Computed values

Bi2CuO4 (copper bismuth oxide) (I4/mmm) by HSE06 => magnetic moment per atom 0.00 μ_B/atom
Ru2VO6 (P21) by r2SCAN+U => E_form -1.67 eV/atom